At the PBEsol on HSE06 geometries level, an O vacancy with added F (charge +1; 6.0 Å into the amorphous InGaZnO4 from the interface; nearest its centre are F at 0.0 Å, Zn at 2.0 Å and In at 2.1 Å) in a stack of amorphous Al₂O₃/amorphous InGaZnO₄ heterostructure (remark: atoms' shifts narrowly missed their lab check; one small model of the interface; includes a wider rearrangement of the stack) shows an initial-state Zn 2p binding-energy shift caused by the defect (one atom 2.0 Å from the defect's centre) of 0.47 eV, an initial-state In 3d binding-energy shift caused by the defect (one atom 2.1 Å from the defect's centre) of 0.25 eV, an initial-state Zn 2p binding-energy shift caused by the defect (one atom 2.4 Å from the defect's centre) of 0.18 eV, an initial-state In 3d binding-energy shift caused by the defect (one atom 2.4 Å from the defect's centre) of 0.23 eV, an initial-state O 1s binding-energy shift caused by the defect (one atom 2.5 Å from the defect's centre, the lower in value of 2 sorts there) of 0.07 eV and an initial-state O 1s binding-energy shift caused by the defect (one atom 2.5 Å from the defect's centre, the higher in value of 2 sorts there) of 0.13 eV.